First-principles data

formula, space group, case, functional, remark, result
Mn_W–H_ad defect pair in a free-standing trigonal-prismatic (2H) WS₂ monolayer, -, -, r2SCAN+rVV10, not checked against measurements, "formation energy when neutral (from α-Mn, H2 gas and bcc W) 2.26 eV"
the reaction H2* → 2 H* on Co(0001), -, -, r2SCAN+rVV10//rev-vdW-DF2, "the same calculation in rev-vdW-DF2 missed its lab check; a stray imaginary mode, so a lower structure may lie near; it probably has a faster way to split; DFT didn't follow the whole path", activation barrier from the adsorbed reactant 0.31 eV; energy of the transition state relative to the gas-phase reactant -0.04 eV
cristobalite-like GeSe₂, I4̄2d, "C atom occupying a Se lattice site, chemical potentials referenced to the elemental phases", r2SCAN+rVV10 with HSE06 band edges, not checked against measurements, formation energy with Fermi level in mid gap 4.24 eV; most stable charge with Fermi level in mid gap -1 e
Al/Ru-terminated RuAl(110) with one Ru atom in the outermost plane replaced by Cu, -, -, BEEF-vdW on rescaled rev-vdW-DF2 geometries, the same calculation in rev-vdW-DF2 missed its lab check on pure metals, "substitution energy (Cu taken from solid Cu, Ru returned to solid Ru) -0.29 eV; segregation energy (from the like site 4.2 Å deep, negative if this site is favored) -0.68 eV"
bixbyite In₂O₃, Ia3̄, "pair made of a F atom occupying an O lattice site and a N atom occupying an O lattice site, minimum-energy configuration at every charge state", HSE06, its two charges lie on unlike sites or axes; not checked against measurements, transition level above valence band (+1/0) 1.36 eV; pressure coefficient of the transition level's height above the valence band (+1/0) -4 meV/GPa; pressure coefficient of the transition level's depth below the conduction band (+1/0) 41 meV/GPa
amorphous Si3N4 with 4.3 NH2 and 4.3 NH per nm², -, "reaction [C8H17O3P]H* + MoCl5 → [C8H17O3P]MoCl4* + HCl at a full inhibitor layer of octylphosphonic acid (bound by OctPO3H2 + NH2* → PC8H18O3* + NH3; 4.3 per nm²), less one molecule per cell,, 1.16 nm² cell, gas at 10 Pa", transition-state theory on r2SCAN+rVV10, not checked against measurements; a chelated product may be lower; an unconfirmed saddle; its edge-sharing tetrahedra may be unusually reactive; one patch of a glass that a learned potential made; the reference layer relaxed to a lower form; the separated products may be too high; the slab has a lower form; with estimated vibrations, "log10 of the net rate per site in s⁻¹, ignoring competing reactions (250 °C) -5.5; log10 of the net rate per site in s⁻¹, ignoring competing reactions (400 °C) -4.5; log10 of the net rate per site in s⁻¹, ignoring competing reactions (550 °C) -3.8"
substitutional nitrogen impurity (N_O) in an amorphous oxide of Ga and Zn in the atomic ratio 2:1, -, "O site, originally CN = 4 with r(Ga–O) = 1.85, 2.03 Å and r(Zn–O) = 2.12, 2.15 Å", r2SCAN, "a learned potential made the glass; not checked against measurements, and a related check on crystals missed; the RPA puts such levels lower in energy; one site in one model; includes a lasting rearrangement of the glass", transition level below conduction band (+1/-1) 0.98 eV
titanium carbide TiC, Fm3̄m, "vacancy-assisted Ag migration, C-site substitutional–vacancy pair, vacancy also on the C site", r2SCAN, -, magnetic moment of Ag (in the lowest state) 0.0 μB; relaxation volume (in the lowest state) 16.4 Å³; shortest Ag-Ti distance (in the lowest state) 2.42 Å; shortest Ag-C distance (in the lowest state) 3.04 Å
Ir(111): N₂* → 2 N*, -, -, rev-vdW-DF2, this method missed its lab check, activation barrier from the adsorbed reactant 2.45 eV; energy of the transition state relative to the gas-phase reactant 1.82 eV
"calcium- and silicon-codoped wurtzite GaN, with 16.7% and 16.7% of cation sites occupied, respectively", -, "(0001) film, biaxial strain ε = +2%, one quasi-random cation arrangement in a Ga₃₂Ca₈Si₈N₄₈ cell", LDA, not checked against measurements, electromechanical coupling kt² 5.2 %
V_O near the a-ZrO₂/a-Al₂O₃ interface, -, "d = 5.7 Å into a-ZrO₂ from interface 1, 3 Zr nearest neighbors, EF − EV(a-ZrO₂) = 0, O₂-molecule chemical potential", HSE06, one site in one model; not checked against measurements, formation energy (charge +1) 1.42 eV; formation energy (charge 0) 5.89 eV
CO adsorbed on α-cristobalite SiO2(101) with 4.9 single silanols per nm², -, "coverage 0.61 per nm², intact", r2SCAN+rVV10, -, shortest nonbonded distance from adsorbate C to surface H 2.26 Å; largest change in C-O bond length on adsorption -0.002 Å
"atomic N adsorbed on TiN(111), with a full layer of O in the places of the next N", -, θ = 1.08 nm⁻², r2SCAN+rVV10, an idealized termination; a bond of the surface opens, shortest bond from adsorbate N to surface Ti 1.97 Å; shortest bond from adsorbate N to surface N 1.37 Å
"In-Ga-Zn oxide (amorphous, 1:3:6 metal atomic ratio)", -, "Zn atom (bonded to 4 O at 1.89 to 2.17 Å), melt-quench model no. 4, without defects", HSE06 on r2SCAN geometries, such values missed their lab check; a learned potential made the glass, quadrupole coupling C_Q of ⁶⁷Zn 37.3 MHz
gaseous ZnMe(tBu), -, name: (tert-butyl)(methyl)zinc, ωB97X-D3(BJ), -, shortest Zn-C distance (center to ligand) 1.945 Å; longest Zn-C distance (center to ligand) 1.971 Å; C-Zn-C angle 180 degrees
isolated neutral Co–Te atom pair, -, "head-on impact, CM-frame energies, lowest electronic state obtained", scalar-relativistic r2SCAN, not checked against measurements; r2SCAN's free Co atom has a configuration that isn't the lowest in CCSD(T), distance of closest approach (at 1 eV) 1.783 Å; distance of closest approach (at 3 eV) 1.711 Å; distance of closest approach (at 10 eV) 1.561 Å; distance of closest approach (at 30 eV) 1.359 Å; distance of closest approach (at 100 eV) 1.097 Å
wurtzite GaN, P6₃mc, "pair made of an Al atom occupying a Ga lattice site and a F interstitial defect, charge +1, atom: Al with 1 F at 1.79 Å and 3 N at 1.85 to 1.87 Å, part of the defect", r2SCAN, -, Bader charge of Al (ground state) 2.43 e
gas-phase reaction SiF4(SMe2) → SiF4 + Me2S, -, -, ωB97M(2)//PBE0-D3(BJ), not checked against measurements; a ligand is only loosely held, bond dissociation enthalpy at 298 K 12.1 kJ/mol
gaseous Co(SiCl3)(CO)2, -, name: dicarbonyl(trichlorosilyl)cobalt, ωB97M-V//ωB97X-D3(BJ), a ground state's spin is unsure; spin-contaminated, share of the orbital emptied by vertical ionization that lies outside the free atoms' occupied shells 6 %; root-mean-square radius of the orbital emptied by vertical ionization 2.1 Å
gaseous MoH6, -, name: molybdenum hexahydride, binary-encounter-Bethe (BEB) theory on Hartree-Fock orbitals with an ωB97M-V threshold, not checked against measurements; Hartree-Fock's electronic state may differ from DFT's, total electron-impact ionization cross section at 100 eV 7.89 Å²; total electron-impact ionization cross section at 200 eV 6.09 Å²; total electron-impact ionization cross section at 500 eV 3.51 Å²; total electron-impact ionization cross section at 1000 eV 2.11 Å²
clean Si(100)-p(2×2) with asymmetric dimers, -, "etch step PF3(g) → F (on 1 Si) + PF2 (on 1 Si) (PF3 breaking its P-F bond), supercell cross-section 1.18 nm²", r2SCAN+rVV10, -, "change in the cell's outward dipole (at the transition state, from the surface before the step) -0.05 e Å; Hirshfeld charge of the reacting Si atom (at the transition state) 0.11 e; Hirshfeld charge of the reacting P atom (at the transition state) 0.40 e; Hirshfeld charge of the reacting F atom (at the transition state) -0.12 e; change in the cell's outward dipole (with the products adsorbed, from the surface before the step) -0.15 e Å"
gas-phase reaction WOF4 → WF4 + O, -, -, a collision-limit estimate on CCSD(T)//PBE0-D3(BJ) with Lindemann falloff, not checked against measurements; the products need a change of spin, "log10 of an upper bound on the rate constant in s⁻¹ (300 °C, in 100 Pa of N2) -44.9"
reaction HMe-amd* → Me-amd* + H* on Al-terminated θ-CuAl2(001), -, "HMe-amd: N,N'-dimethylacetamidine, Me-amd: N,N'-dimethylacetamidinate", r2SCAN+rVV10//rev-vdW-DF2, not checked against measurements, reaction energy (each species adsorbed separately) 0.00 eV
AlN in the sodium chloride structure with Be occupying 8.33% of the cation positions and O occupying 8.33% of the anion positions, -, "zero pressure, one Al₄₄Be₄N₄₄O₄ SQS", r2SCAN+rVV10, not checked against measurements, lattice constant a 4.019 Å